First-principles data

As on Si's site next to vanadium (V, which isn't a vacancy) on Si's site in 4H-SiC (P63mc) (in its lowest form at each charge) was studied in r2SCAN (remark: not checked against measurements), where its relaxation volume (charge +1, Fermi level at the valence band top) equals 5.9 Å³, its relaxation volume (charge +1, Fermi level at the conduction band bottom) equals 6.3 Å³, its slope of the formation energy with tensile biaxial strain in the (001) plane (charge +1, Fermi level at the valence band top) equals -214 meV/%, its slope of the formation energy with tensile strain under uniaxial stress along [100] (charge +1, Fermi level at the valence band top, minimum over orientations) equals -96 meV/% and its slope of the formation energy with tensile strain under uniaxial stress along [100] (charge +1, Fermi level at the valence band top, maximum over orientations) equals -80 meV/%.
Al on Hf's site next to Sr on Hf's site in monoclinic HfO2 (P21/c) (in its lowest form at each charge) was studied in HSE06 (remark: not checked against measurements), where its relaxation volume (charge -3, Fermi level at the valence band top) equals 10.5 Å³, its relaxation volume (charge -3, Fermi level at the conduction band bottom) equals 10.3 Å³, its slope of the formation energy with tensile biaxial strain in the (001) plane (charge -3, Fermi level at the valence band top) equals -201 meV/% and its slope of the formation energy with tensile strain under uniaxial stress along [100] (charge -3, Fermi level at the valence band top) equals -184 meV/%.